Compound; Symmetry; System; Functional; Remark; ⁹¹Zr isotropic hyperfine coupling constant [MHz]
monoclinic ZrO2; -; defect pair of a gallium substitutional on zirconium and an oxygen vacancy defect, charge -2, spin 1/2, on the O site with 3 Zr at a mean 2.09 Å, about C1 symmetry, nucleus: Zr with 7 O at 2.04 to 2.27 Å, 3.46 Å from the atom with the most spin; DD-PBE0 on HSE06 geometries; "hardly checked against measurements for such a metal; much of the isotropic part may be the PAW potential's error; the isotropic part is numerically unsure by about 3 MHz; the orbital term is left out, and may be large; the isotropic part lacks core polarization"; -10.3
ordered Hf0.5Zr0.5O2; Pc, monoclinic; defect pair of a tungsten substitutional on hafnium and an oxygen self-interstitial, polar orthorhombic phase, Hf and Zr in alternate (001) planes, charge -2, spin 1, about C1 symmetry, nucleus: Zr with 8 O at 2.06 to 2.87 Å, 3.51 Å from the atom with the most spin; hybrid DFT (HSE06); "hardly checked against measurements for such a metal; the isotropic part is numerically unsure by about 3 MHz; the isotropic part lacks core polarization"; -5.35